Computed values

When an In atom (bonded to 6 O; 3.31 Å from the defect) at interstitial H (charge -1; as H on metal; nearest metals Zn at 1.7 Å, In at 1.8 Å, Ga at 2.5 Å, Zn at 3.3 Å and Zn at 3.3 Å) in amorphous InGaZnO4 quenched at 270 K/ps is calculated with LAK on r2SCAN geometries (remark: such values missed their lab check, which had only other elements; a learned potential made the glass; usually not the lowest form at this charge), the quadrupole coupling C_Q of ¹¹⁵In is -145 MHz.

We ran harmonic transition-state theory on RPBE//rev-vdW-DF2 on the reaction Co(acac)2* → Co(acac)* + acac* on Al/Co-terminated CoAl(110) precovered with 5.0 CH3 per nm² (1.6 nm² cell, acac: acetylacetonate) (remark: may include the slab's own magnetism; the layer rearranges into a higher form than its reference, and a lower one may exist; getting through the layer probably has a higher barrier; only an estimate, as no saddle converged; may be too fast, as any rise to the separated fragments isn't counted; the reactant is unbound in this method, so this means little) and found that its log10 of the forward rate constant in s⁻¹ (200 °C) is -1.8, its log10 of the forward rate constant in s⁻¹ (300 °C) is 0.6 and its log10 of the forward rate constant in s⁻¹ (400 °C) is 2.3.

We ran r²SCAN on an unsupported 0.74-nm-thick nanosheet with (111) faces, made of NiAl (space group Pm-3m) (thickness 9 atomic layers, two Al-terminated surfaces, plus an ordered top-side O adlayer, areal density 7.1 at./nm², T = 300 K, I ∥ [10-1], resolved by atomic-sphere weights) and found that its share of the ballistic conductance (on the adsorbed O) is 2.7 %, its share of the ballistic conductance (layer 1 from the top, Al) is 2.3 %, its share of the ballistic conductance (layer 2 from the top, Ni) is 18.2 %, its share of the ballistic conductance (layer 3 from the top, Al) is 1.7 %, its share of the ballistic conductance (layer 4 from the top, Ni) is 22.0 % and its share of the ballistic conductance (layer 5 from the top, Al) is 2.1 %.

We ran r2SCAN on r2SCAN+rVV10 geometries on an O atom (bonded to 2 H, and to Rh of the surface) of intact adsorbed H2O on bare Rh(111) (coverage 1.01 per nm²) and found that its Bader charge of O (ground state) is -1.23 e, its Bader charge of O (with the core hole, counting its charge) is -0.99 e and its adsorbate's gain of Bader electrons with the core hole (which overstates the charge transfer) is 0.50.

When the metal with the most spin at interstitial H (charge 0; with a neutral H atom or a hole on O) in a-In–Ga–Zn–O with cation ratio In:Ga:Zn = 3:1:2 is calculated with HSE06 on r2SCAN geometries (remark: a learned potential made the glass; the isotropic part lacks core polarization; such forms are almost never the stable ones; most sites ionize in HSE06), the isotropic ⁶⁷Zn hyperfine coupling (mean over 8 sites where that is Zn) is -42.0 MHz, the isotropic ⁶⁷Zn hyperfine coupling (lowest of 8 sites where that is Zn) is -94.0 MHz, the isotropic ⁶⁷Zn hyperfine coupling (highest of 8 sites where that is Zn) is -2.0 MHz and the scatter (1σ) of the isotropic ⁶⁷Zn hyperfine coupling (over 8 sites where that is Zn) is 29 MHz.

When solid Ti(C9H15N2)(C5H4tBu)Cl2 (C9H15N2 has SMILES CC(C)c1cc(C(C)C)[n-]n1) (molecular crystal, space group C2/c, 4 formula units per primitive cell) is calculated with r2SCAN-D4//rev-vdW-DF2 (remark: the same calculation in rev-vdW-DF2 missed its lab check on differences between like compounds), the static sublimation energy (no vibrations) is 120.5 kJ/mol, the sublimation enthalpy at 298 K (estimated as the static energy minus 2RT) is 115.6 kJ/mol and the D4 dispersion part of the static sublimation energy is 80.1 kJ/mol.

We ran r2SCAN+rVV10//rev-vdW-DF2 on the decomposition of adsorbed Mo(NH2)(CO)3 to adsorbed Mo(CO)3 and NH2 over the Mo/N-terminated (001) surface of β-Mo2N (remark: this method puts whole depositions too far uphill) and found that its reaction energy (each species adsorbed separately) is 0.15 eV.

We ran ωB97M-V/C-PCM//B3LYP-D4 on the hydrolysis of the Ge-H bond of Ge(GeH3)2(SiH3)-H (SiGe cluster model) in water (extra explicit H2O: 3, medium: pure water, mechanism: direct with no adduct) (remark: this method missed its lab check; ωB97M-V's barriers for Ge and SiGe are far above those from measured etch rates) and found that its Gibbs energy barrier at 25 °C (largest rise from the reactants or any minimum reached first) is 212.4 kJ/mol and its log10 of the Eyring rate per bond in s⁻¹ (25 °C, in pure water) is -24.4.

When the reaction GeH4(g) → GeH3* + H* (dissociative adsorption) at two neighbouring top atoms (bare Si and bare Si) on 4H-SiC(0001), otherwise H-terminated (in-plane supercell area 0.98 nm²) is calculated with r2SCAN+rVV10 (remark: not checked against measurements; its electronic state is in doubt; other bonds change too), the reaction energy (from the separated reactants to the product) is -1.80 eV.

When the etch step (*O)3SiF + CF4(g) → (*O)2SiF2 + *OCF3 (CF4 breaking the Si-O back bond) on hydroxylated α-cristobalite SiO2(101) (4.9 OH/nm², single silanols) (A_cell = 1.63 nm²) is calculated with r2SCAN+rVV10, the highest occupied level of the slab (before the step, relative to vacuum) is -8.21 eV, the lowest unoccupied level of the slab (before the step, relative to vacuum) is -1.53 eV and the change in the cell's outward dipole (at the transition state, from the surface before the step) is 0.49 e Å.

When a two-atom system of uncharged Ga and Tl in free space (lowest state found, E(AB) − E(A) − E(B)) is calculated with scalar-relativistic CCSD(T) (remark: not checked against measurements; lacks spin-orbit coupling, which matters here), the interaction energy (1.8 Å apart) is 5.291 eV, the interaction energy (2 Å apart) is 1.478 eV, the interaction energy (2.2 Å apart) is -0.175 eV and the interaction energy (2.4 Å apart) is -0.833 eV.

We ran PBEsol on polar o-ZrO2 with 6.25% of the cations replaced by Sc and 1.56% of the O sites left vacant as compensation ((001)-oriented film at +2% biaxial strain, single Zr30Sc2O63 special quasirandom structure) (remark: not checked against measurements) and found that its lattice constant a is 5.351 Å, its lattice constant b is 5.151 Å and its lattice constant c is 5.020 Å.

We ran transition-state theory on rev-vdW-DF2//r2SCAN+rVV10 on the reaction [C6H6N]* + Mo(CO)6 → [C6H6N]Mo(CO)5* + CO at a full inhibitor layer of aniline (bound by aniline + OH* → C6H6N* + H2O; 4.5 per nm²) on amorphous Al2O3 with 7.2 OH per nm² (1.11 nm² cell, gas at 10 Pa) (remark: not checked against measurements; from a constrained structure, not a true saddle; one patch of a glass that a learned potential made; the final products' energy is unknown; the slab has a lower form; with estimated vibrations) and found that its log10 of the net rate per site in s⁻¹, ignoring competing reactions (150 °C) is -71.3, its log10 of the net rate per site in s⁻¹, ignoring competing reactions (250 °C) is -57.8 and its log10 of the net rate per site in s⁻¹, ignoring competing reactions (350 °C) is -48.5.

We ran rev-vdW-DF2//r2SCAN+rVV10 on the reaction In* + BCl3(g) → [1 B in In's place]* + InCl3(g) at a top In atom (originally bonded to 5 O) on clean (111) surface of bixbyite In2O3 (1.78 nm² slab cell) (remark: not checked against measurements) and found that its reaction energy of the conversion is -0.07 eV.

We ran transition-state theory on rev-vdW-DF2//r2SCAN+rVV10 on the reaction Ru(dmbd)(CO)3 → Ru(CO)3* + dmbd* (Ru(dmbd)(CO)3 = tricarbonyl(2,3-dimethylbutadiene)ruthenium) at a full inhibitor layer of acetylacetone (enol) (bound by Hacac → C5H7O2* + ½ H2; 3.4 per nm²) on pristine (100) surface of TiN (lateral cell area 1.78 nm², under 10 Pa of gas) (remark: not checked against measurements; from a constrained structure, not a true saddle; its electronic state is in doubt; the final products' energy is unknown; with estimated vibrations) and found that its log10 of the net rate per site in s⁻¹, ignoring competing reactions (150 °C) is -77.2, its log10 of the net rate per site in s⁻¹, ignoring competing reactions (250 °C) is -63.1 and its log10 of the net rate per site in s⁻¹, ignoring competing reactions (350 °C) is -53.5.

We ran r2SCAN ΔSCF on HSE06 geometries on the mean line of the regular Ga atoms inside the GaN in a stack of Al0.5Ga0.5N coherently grown on (0001)-oriented GaN (remark: one small model of the interface; the alloy is an ordered stand-in) and found that its difference of the Ga 2p binding energy from that of gaseous GaCl3 (the solid's counted from the valence band maximum of GaN, and the gas's from the vacuum level) is -10.55 eV.

When Ir adatom on free-standing graphene with a divacancy having 4 edge C atoms substituted by O is calculated with HSE06+rVV10 on r2SCAN+rVV10 geometries (remark: the same calculation in r2SCAN+rVV10 missed its lab check), the energy relative to the free atom (at the transition state for passing through) is -0.42 eV and the energy relative to an adatom on the pristine sheet (at the transition state for passing through) is 0.75 eV.

When Y_i in c-Si (charge 0, spin 3/2, about Td symmetry, nucleus: Si with 4 Si at 2.30 to 2.35 Å, 4.86 Å from the atom with the most spin, mean of 4 alike) is calculated with PBEsol on HSE06 geometries (remark: the ground state is unsure; probably depends on the cell's size), the net spin on the atom (in its Voronoi cell) is 0.017 electrons.

When the V_Hf-V_O associate in ferroelectric orthorhombic HfO2 (charge -3, spin 1/2, on the O site with 3 Hf at a mean 2.10 Å, about C1 symmetry, nucleus: Hf with 6 O at 2.02 to 2.24 Å, with the most spin) is calculated with PBEsol on HSE06 geometries (remark: hardly checked against measurements for such a metal; the electron may be partly the host's own; the orbital term is left out, and may be large; the isotropic part lacks core polarization), the isotropic ¹⁷⁷Hf hyperfine coupling a is 235 MHz and the axial ¹⁷⁷Hf hyperfine coupling b (A∥ = a + 2b) is 10.7 MHz.

We ran r²SCAN on O_i defect in amorphous In-Ga-Zn oxide, cation ratio In:Ga:Zn = 10:1:1 (site hosting a peroxo group at defect charge 0, one O neighboring Zn at 2.10 Å and In at 2.28 Å, its partner three In at 2.18, 2.19 and 2.37 Å, Fermi level at the bottom of the conduction band, with respect to 1/2 O2) (remark: a learned potential made the glass; not checked against measurements, and a related check on crystals missed; one site in one model) and found that its formation energy (charge 0) is 0.81 eV.

We ran RPBE on W_ad on bcc-W(211) (unreconstructed surface) (remark: the same calculation in r2SCAN missed its lab check) and found that its migration barrier (along [-111]) is 0.79 eV, its activation energy of diffusion, formation plus migration (along [-111]) is 1.84 eV, its migration barrier (across [-111]) is 1.75 eV and its activation energy of diffusion, formation plus migration (across [-111]) is 2.79 eV.

When polar orthorhombic (Pca21) ZrO2 with Y on 12.5% of the cation sites, Ti on 6.25% of the cation sites and compensating vacancies on 3.12% of the O sites (stress-free, one quasi-random Zr26Y4Ti2O62 cell, uniform polarization reversal with oxygen crossing the cation planes, through Pbcm) is calculated with HSE06 on r2SCAN+rVV10 geometries (remark: the polar phase is strongly distorted), the theoretical band gap (at the transition state) is 4.71 eV.

We ran harmonic transition-state theory on r2SCAN+rVV10//rev-vdW-DF2 on the surface reaction Al(CH3)3Cl_ads → Al(CH3)3_ads + Cl_ads on RhAl(110), Al/Rh termination (remark: the same calculation in rev-vdW-DF2 missed its lab check on barriers; a pose with a barely broken bond is lower) and found that its log10 of the forward rate constant in s⁻¹ (200 °C) is 10.4, its log10 of the forward rate constant in s⁻¹ (300 °C) is 10.8 and its log10 of the forward rate constant in s⁻¹ (400 °C) is 11.0.

When the reaction HfCp(NMe2)3 → Hf(C5H5)(NMe2)2* + NMe2* (HfCp(NMe2)3 = (cyclopentadienyl)tris(dimethylamido)hafnium) at a full inhibitor layer of hexafluoroacetylacetone (enol) (bound by Hhfac → C5HO2F6* + ½ H2; 2.7 per nm²), less one molecule per cell, on Cu (111), bare (lateral cell area 1.48 nm², under 10 Pa of gas) is calculated with transition-state theory on rev-vdW-DF2//r2SCAN+rVV10 (remark: not checked against measurements; an unconfirmed saddle; the inhibitors move aside, over an unknown barrier; the product can fall back, so it assumes a further step that takes 1 s; with estimated vibrations), the log10 of the net rate per site in s⁻¹, ignoring competing reactions (150 °C) is -21.6, the log10 of the net rate per site in s⁻¹, ignoring competing reactions (250 °C) is -20.8 and the log10 of the net rate per site in s⁻¹, ignoring competing reactions (350 °C) is -20.2.